DFT results

- monoclinic MgZn5S3Se3 (Cm, No. 8): PBEsol G_Hill 27.19 GPa, E_VRH 71.89 GPa, ν_H 0.322
- triclinic ordered Hf1.5Ti2.5CN2 (P1, No. 1): PET-OMAD-S (machine-learned potential) G_Hill 115.0 GPa, E_VRH 289.2 GPa, maximum zone-centre phonon frequency ω_max of the modelled cell 724.8 1/cm, mixing energy relative to Hf4CN2 and Ti4CN2 in the P1 structure 23.76 meV atom⁻¹, ν_H 0.258, polycrystalline longitudinal sound velocity 6.400 km/s
- Ba2RhAgN (P4/mmm): PET-OMat-S (machine-learned potential) G_Hill 25.94 GPa, E_VRH 66.95 GPa, c11 85.46 GPa, c12 16.27 GPa, c13 26.36 GPa, c33 216.5 GPa
- orthorhombic CoAl2TeO8 (Cmmm, No. 65): PET-OMat-S (machine-learned potential) G_Hill 103.4 GPa, E_VRH 261.9 GPa, ν_H 0.267, polycrystalline longitudinal sound velocity 7.880 km/s, transverse acoustic velocity v_T in polycrystalline form 4.445 km/s, Debye temperature from elastic constants 689.2 K
- tetragonal RbK2OCl (P4/mbm, No. 127): optB88-vdW G_Hill 12.26 GPa, E_VRH 31.19 GPa, c11 35.80 GPa, c12 16.40 GPa, c13 12.60 GPa, c33 51.87 GPa
- orthorhombic ScPdCu2Ni2 intermetallic (Imm2, No. 44): PET-OMat-S (machine-learned potential) G_Hill 64.74 GPa, E_VRH 169.5 GPa, maximum zone-centre phonon frequency ω_max of the modelled cell 353.2 1/cm, mixing energy relative to ScPdNi4 and ScPdCu4 in the F-43m structure -13.13 meV atom⁻¹, ν_H 0.309, polycrystalline longitudinal sound velocity 5.333 km/s
- orthorhombic rubidium silver oxide (RbAgO2) (Pmmm, No. 47): SevenNet-l3i5 (machine-learned potential) G_Hill 17.06 GPa, E_VRH 44.72 GPa, ν_H 0.311, polycrystalline longitudinal sound velocity 3.529 km/s, transverse acoustic velocity v_T in polycrystalline form 1.849 km/s, Debye temperature from elastic constants 231.8 K
- MgHf2C (R-3m): SevenNet-0 (machine-learned potential) G_Hill 32.62 GPa, E_VRH 87.33 GPa, c11 174.6 GPa, c12 60.48 GPa, c13 56.09 GPa, c33 127.5 GPa
- YScSb2 (Pmmn): PET-MAD-S 1.6 (machine-learned potential) G_Hill 35.62 GPa, E_VRH 89.57 GPa, ν_H 0.257, polycrystalline longitudinal sound velocity 4.389 km/s, transverse acoustic velocity v_T in polycrystalline form 2.509 km/s, Debye temperature from elastic constants 274.3 K
- monoclinic ordered Hf2Zr0.75Ti0.25N (C2/m, No. 12): PET-MAD-S 1.6 (machine-learned potential) G_Hill 66.54 GPa, E_VRH 170.8 GPa, maximum zone-centre phonon frequency ω_max of the modelled cell 554.4 1/cm, mixing energy relative to Hf2TiN and Hf2ZrN in the Immm structure 15.64 meV atom⁻¹, ν_H 0.283, polycrystalline longitudinal sound velocity 4.494 km/s
- rhombohedral Fe6Ga intermetallic (R-3m, No. 166): MACE-MPA-0 (machine-learned potential) G_Hill 76.67 GPa, E_VRH 201.2 GPa, c11 313.5 GPa, c12 132.1 GPa, c13 98.87 GPa, c33 322.0 GPa
- cubic ScTi3Co16Au4 intermetallic (P-43m, No. 215): SevenNet-0 (machine-learned potential) G_Hill 42.68 GPa, E_VRH 117.8 GPa, maximum zone-centre phonon frequency ω_max of the modelled cell 302.9 1/cm, mixing energy relative to TiCo4Au and ScCo4Au in the F-43m structure 0.769 meV atom⁻¹, ν_H 0.380, polycrystalline longitudinal sound velocity 4.659 km/s
- tetragonal Y4AgZn intermetallic (P4/mmm, No. 123): PET-OMAD-S (machine-learned potential) G_Hill 28.08 GPa, E_VRH 71.37 GPa, c11 80.58 GPa, c12 32.61 GPa, c13 42.32 GPa, c33 71.17 GPa
- tetragonal Cs2AlH4F (P4/mmm, No. 123): LDA G_Hill 18.82 GPa, E_VRH 46.37 GPa, c11 54.09 GPa, c12 1.39 GPa, c13 20.38 GPa, c33 84.02 GPa
- chalcopyrite ZnSnAs2 (I-42d, No. 122): MACE-MPA-0 (machine-learned potential) G_Hill 24.85 GPa, E_VRH 65.47 GPa, c11 81.59 GPa, c12 48.47 GPa, c13 49.30 GPa, c33 79.89 GPa [measured: Young's modulus 98 GPa]
- hexagonal IrZnIn2 intermetallic (P63/mmc, No. 194): MACE-MPA-0 (machine-learned potential) G_Hill 30.94 GPa, E_VRH 84.74 GPa, c11 149.0 GPa, c12 102.5 GPa, c13 63.07 GPa, c33 218.5 GPa
- Pd2PtZn2O8 (C2/m): MACE-MPA-0 (machine-learned potential) G_Hill 28.10 GPa, E_VRH 78.16 GPa, maximum zone-centre phonon frequency ω_max of the modelled cell 596.5 1/cm, mixing energy relative to Pd3Zn2O8 and Pt3Zn2O8 in the C2/m structure -0.023 meV atom⁻¹, ν_H 0.391, polycrystalline longitudinal sound velocity 4.681 km/s
- triclinic MoFe4 intermetallic (P-1, No. 2): CHGNet 0.3.0 (machine-learned potential) G_Hill 36.71 GPa, E_VRH 102.3 GPa, c11 197.8 GPa, c12 123.2 GPa, c13 155.1 GPa, c33 186.3 GPa
- tetragonal B4Si4Ge4AsP3 (P-4, No. 81): PET-OMat-S (machine-learned potential) G_Hill 79.20 GPa, E_VRH 189.7 GPa, c11 187.2 GPa, c12 64.52 GPa, c13 64.02 GPa, c33 180.5 GPa
- triclinic Mn3Fe6Co4Ni2 intermetallic (P-1, No. 2): MEAM (force field) G_Hill 56.83 GPa, E_VRH 154.0 GPa, maximum zone-centre phonon frequency ω_max of the modelled cell 284.2 1/cm, mixing energy relative to MnFe2Co2 and MnFe2Ni2 in the R-3m structure -5.618 meV atom⁻¹, ν_H 0.355, polycrystalline longitudinal sound velocity 5.582 km/s
- trigonal calcium lanthanum palladium arsenide (CaLaPd2As2) (P-3m1, No. 164): PET-OMat-S (machine-learned potential) G_Hill 26.93 GPa, E_VRH 72.16 GPa, c11 144.2 GPa, c12 94.23 GPa, c13 42.86 GPa, c33 82.71 GPa
- hexagonal Mg2PtAl intermetallic (P63/mmc, No. 194): EAM (force field) G_Hill 13.42 GPa, E_VRH 37.04 GPa, c11 93.45 GPa, c12 74.71 GPa, c13 43.06 GPa, c33 42.11 GPa
- BiSb7P6Se2 (Cm): PET-OMat-S (machine-learned potential) G_Hill 16.58 GPa, E_VRH 42.83 GPa, maximum zone-centre phonon frequency ω_max of the modelled cell 272.0 1/cm, mixing energy relative to Bi4P3Se and Sb4P3Se in the Pm structure 1.548 meV atom⁻¹, ν_H 0.291, polycrystalline longitudinal sound velocity 3.147 km/s
- orthorhombic titanium rhodium tin germanide (Ti3Rh6Sn2Ge) (Immm, No. 71): PET-OMAD-S (machine-learned potential) G_Hill 76.23 GPa, E_VRH 202.0 GPa, maximum zone-centre phonon frequency ω_max of the modelled cell 254.5 1/cm, mixing energy relative to TiRh2Sn and TiRh2Ge in the I4/mmm structure -0.504 meV atom⁻¹, ν_H 0.325, polycrystalline longitudinal sound velocity 5.413 km/s
- monoclinic beryllium zinc cadmium telluride (BeZnCd4Te6) (Cm, No. 8): PET-MAD-S 1.6 (machine-learned potential) G_Hill 17.24 GPa, E_VRH 45.53 GPa, maximum zone-centre phonon frequency ω_max of the modelled cell 403.3 1/cm, mixing energy relative to BeCd2Te3 and ZnCd2Te3 in the Cmc21 structure 0.736 meV atom⁻¹, ν_H 0.321, polycrystalline longitudinal sound velocity 3.394 km/s
- orthorhombic Sc8C2Bi3Pb (Amm2, No. 38): PET-OMat-S (machine-learned potential) G_Hill 38.36 GPa, E_VRH 97.17 GPa, maximum zone-centre phonon frequency ω_max of the modelled cell 528.6 1/cm, mixing energy relative to Sc4CPb2 and Sc4CBi2 in the I4/mmm structure -4.128 meV atom⁻¹, ν_H 0.266, polycrystalline longitudinal sound velocity 4.297 km/s
- tetragonal ScPd14Zn intermetallic (P4/mmm, No. 123): PET-OMat-S (machine-learned potential) G_Hill 42.93 GPa, E_VRH 117.6 GPa, c11 226.3 GPa, c12 88.46 GPa, c13 137.5 GPa, c33 180.0 GPa
- trigonal ordered PbHgSe1.75S0.25 (P3m1, No. 156): PET-MAD-S 1.6 (machine-learned potential) G_Hill 12.08 GPa, E_VRH 32.83 GPa, c11 60.04 GPa, c12 28.97 GPa, c13 27.94 GPa, c33 59.70 GPa
- cubic TiRuCoAl intermetallic (F-43m, No. 216): PBEsol G_Hill 125.7 GPa, E_VRH 315.9 GPa, c11 391.9 GPa, c12 129.4 GPa, c44 122.0 GPa, ν_H 0.257
- orthorhombic hafnium titanium nitride (HfTi2N2) (Immm, No. 71): PET-OMAD-S (machine-learned potential) G_Hill 125.5 GPa, E_VRH 309.4 GPa, ν_H 0.232, polycrystalline longitudinal sound velocity 6.568 km/s, transverse acoustic velocity v_T in polycrystalline form 3.880 km/s, Debye temperature from elastic constants 558.4 K
- trigonal cesium sodium iron hydride (Cs2NaFeH6) (P-3m1, No. 164): PET-OMat-S (machine-learned potential) G_Hill 9.08 GPa, E_VRH 22.33 GPa, c11 26.49 GPa, c12 9.18 GPa, c13 0.51 GPa, c33 52.41 GPa
- rhombohedral ordered Cd0.4Zn0.6S0.4Te0.6 (R3m, No. 160): Stillinger-Weber (force field) G_Hill 27.77 GPa, E_VRH 72.80 GPa, c11 106.6 GPa, c12 48.13 GPa, c13 40.94 GPa, c33 104.3 GPa